Calculated properties

* WBr4 + CH3Br abstraction channel of the gas-phase WBr5 + CH3 reaction: ωB97X-D3(BJ) d(W-Br) for the reacting bond of reactant 1 2.39 Å, Mayer bond order of the first reactant's reacting tungsten–bromine bond 1.20, W Hirshfeld charge (first reactant) 0.39 e